r2SCAN gives interstitial H near the interfaces of the Hf₀.₅Zr₀.₅O₂/SiO₂ stack on Si(001) (0.7 Å into the amorphous SiO2 from interface 2, the first interface of SiO2 with Hf0.5Zr0.5O2, bonded to 1 O at charge +1, bonded to 1 Hf at charge -1, Fermi level at the VBM of Si, against H2 molecules) (remark: one site in one model; its depth differs with its charge; not checked against measurements) a formation energy (charge -1) of 0.39 eV.
RPBE at r2SCAN's lattice gives Ga on the Si site adjacent to Mg on the Si site (Ga_Si–Mg_Si) in 4H-SiC (4H polytype, charge 0, Cs symmetry, local vibrational mode: the 3rd highest of 3, mostly of atoms other than the defect's Mg, in a phonon gap) (remark: its lab check passed, but had no case like this) a harmonic wavenumber of 642 cm-1.